{"formula": "diffusion of the pair of substitutional Ge and a vacancy on Al sites along the Σ5 (310)[001] symmetric tilt grain boundary in L12 Al3Sc", "xc": "DFT-PBEsol", "remark": "not checked against measurements", "segregation energy from the same defect in bulk Al3Sc (negative if bound) [eV]": -1.55}
{"formula": "diffusion of the interstitial C along the coincidence interface of Al3Sc(111) with Si-terminated 3C-SiC(111)", "case": "lattices matched 4:13 by surface cells, in-plane rotation 13.9°, SiC lattice strained to fit by 4.1% and 4.1%", "xc": "RPBE", "remark": "the same calculation in r2SCAN missed its lab check; an idealized interface", "segregation energy from the same defect in bulk Al3Sc (negative if bound) [eV]": -0.60}